Simulation summary

When a 2D form of MgCdI3Cl is calculated with PET-MAD-S 1.6 (machine-learned potential), the alloy formation energy referenced to the corresponding MgCdCl4 and MgCdI4 sheets is 6.909 meV per atom.